Compound & Symmetry & Theory & Result \\
\hline
trigonal KBe$_2$F$_5$ & P321, No. 150 & HSE06 & computed minimum vertical gap between the valence and conduction bands 9.70 eV \\
monoclinic SrLa$_2$Se$_4$ & P2/m, No. 10 & HSEsol & average volume per atom 33.0 Å³/atom \\